monoclinic Ni$_3$PdGeSi$_3$ in Pm, under biaxial strain of -0.75% in the (100) plane
functional: PBEsol
average volume per atom: 12.8 Å3/atom

tetragonal Ni$_2$SrGe$_2$ in I4/mmm
functional: optB88-vdW
average DOS within approximately ±0.2 eV of the Fermi level: 0.655 states/eV per atom